First-principles data

Task: estimate the r2SCAN+rVV10 result for a B atom (bonded to 3 F, and to N of the surface) of intact adsorbed BF3 on bare cubic TaN(100), distorted (coverage 0.65 per nm²) (remark: the thin slab distorts; the surface is metastable, as it has a lower form).
Answer: minimum B–F bond length 1.34 Å, d_max(B–F) 1.49 Å, interatomic distance of the B-N bond (adsorbate to substrate) 1.50 Å and Δz above the uppermost heavy atom of the adsorbate-free surface 1.6 Å